{"formula": "Al₃Br₂Hg₃IS₃", "sg": "#157", "xc": "PET-OMat-S+D3(BJ) (machine-learned potential)", "volume [Å³ per atom]": 27.8}